crystal; symmetry; functional; result
MoCaN3; C2/m, monoclinic; r2SCAN with spin–orbit coupling; electronic band gap at the r2SCAN+SOC level 1.17 eV
CoYSr2O6; I4/mmm, tetragonal; hybrid DFT (HSE06); calculated band gap 1.84 eV
KCaBe2B2O6F; P-31c, trigonal; DFT (r2SCAN); "average Bader charge of K 0.87 e; average Bader charge of Ca 1.65 e; average Bader charge of Be 1.77 e; average Bader charge of B 2.41 e; average Bader charge of O -1.66 e; average Bader charge of F -0.92 e"
C20H18N8NiS4; P-1, triclinic; r2SCAN+rVV10; "shortest N–H bond length 1.02 angstrom; shortest C–H bond length 1.08 angstrom; shortest C–N bond length 1.16 angstrom; nearest-neighbour spacing d(C–C) 1.37 angstrom; shortest C–S bond length 1.73 angstrom; shortest Ni–S bond length 2.15 angstrom"
Cs2TlMoCl6; Fm-3m; hybrid DFT (HSE06); magnitude of the largest Mo magnetic moment within atomic spheres 2.10 μ_B
Ag2NaSbBr8; P2/m, monoclinic; r2SCAN+rVV10; net spin moment with SOC 0.70 μB per formula unit
AlPdDy; Pnma, orthorhombic; DFT (r2SCAN); "spectral extent of optical hyperbolicity 0.00 eV; average interband ε₂ between 800 and 2500 nm 36"
FrY(BH4)4; I41/a; DFT (r2SCAN); "density-of-states mass of conduction electrons 4.9 m0; effective density of states in the conduction band at 300 K 2.7e+20 cm^-3; splitting between the lowest and second-lowest conduction bands 0.00 eV; mh* 10 m0; density of states effective mass of holes 12 m0; valence band effective density of states Nv at 300 K 1.1e+21 cm^-3"